Computed values

| compound | space group | method | lightness in the CIE L*a*b* color space | CIELAB a* | color parameter b* | CIELAB chroma |
|---|---|---|---|---|---|---|
| Rh-Ga compound RhGa₃ | Cmcm, orthorhombic | r2SCAN meta-GGA | 76 | 1 | -1 | 1 |
| TiMo2AlC2 | P63/mmc | r2SCAN meta-GGA | 73 | 4 | -1 | 4 |
| Sc2Pt2Al | C2/c | r2SCAN meta-GGA | 75 | 3 | 6 | 7 |
| CoSbTe | Pmn2₁, orthorhombic | r2SCAN meta-GGA | 77 | 0.00 | -1 | 1 |
| nickel zirconium silicide (Ni₂ZrSi) | Cmcm, orthorhombic | r2SCAN meta-GGA | 79 | 0.00 | 2 | 2 |
| magnesium platinum telluride (MgPt₅Te) | P4/mmm, tetragonal | r2SCAN meta-GGA | 87 | -3 | 6 | 7 |
| V2IrC | R3m | r2SCAN meta-GGA | 84 | 2 | 0.00 | 2 |
| GeSi2P4 | P-42m | r2SCAN meta-GGA | 67 | 1 | -2 | 2 |
| Ca-Pd-Ga-Al compound Ca₂Pd₅Ga₂Al | P4/mbm, tetragonal | r2SCAN meta-GGA | 82 | 0.00 | 10 | 10 |
| Sc-Rh-Pd-Ga compound Sc₄RhPdGa₂ | R3̄m, rhombohedral | r2SCAN meta-GGA | 64 | 2 | -4 | 5 |
| Ti-Mo-Rh compound Ti₃MoRh₂ | P4/mmm, tetragonal | r2SCAN meta-GGA | 80 | -1 | 6 | 6 |
| magnesium indium telluride (Mg₃InTe₄) | I4̄2m, tetragonal | r2SCAN+rVV10 | 55 | -2 | -3 | 4 |
| Y-Cu-Al compound Y₂Cu₇Al₁₂ | P3̄, trigonal | r2SCAN meta-GGA | 85 | 0.00 | 1 | 1 |
| Ta-Nb-Sn compound TaNb₄Sn | C2/m, monoclinic | r2SCAN meta-GGA | 79 | 0.00 | 4 | 4 |
| barium manganese protactinium oxide (Ba₄MnPa₃O₁₂) | Im3̄m, cubic | r2SCAN meta-GGA | 44 | 0.00 | -1 | 2 |
| lanthanum iridium silicide (LaIr₃Si₂) | Imma, orthorhombic | r2SCAN meta-GGA | 76 | -3 | 1 | 4 |
| BaGa2Ge2 | P-3m1 | r2SCAN meta-GGA | 73 | -1 | -8 | 8 |
| yttrium rhodium sulfide (Y₇Rh₂S₂) | Imm2, orthorhombic | r2SCAN meta-GGA | 70 | 5 | 5 | 7 |
| Sr-Mg-Ag compound Sr₃Mg₂Ag₇ | R3̄m, rhombohedral | r2SCAN meta-GGA | 91 | 0.00 | 3 | 3 |
| lanthanum iridium gallium antimonide (La₂Ir₄GaSb₃) | P4̄m2, tetragonal | r2SCAN meta-GGA | 71 | 0.00 | -1 | 1 |
| La-Mg-Ir compound LaMg₂Ir₂ | I4/mmm, tetragonal | r2SCAN meta-GGA | 80 | 0.00 | -1 | 1 |
| Ca-Mg-Al compound CaMg₉Al₃ | C2/m, monoclinic | r2SCAN meta-GGA | 92 | 0.00 | 0.00 | 0.00 |
| rhodium palladium indium boride (Rh₂PdInB) | P4/mmm, tetragonal | r2SCAN meta-GGA | 79 | 0.00 | -3 | 3 |
| strontium nickel germanide (SrNi₅Ge₂) | Immm, orthorhombic | r2SCAN meta-GGA | 81 | 0.00 | 7 | 7 |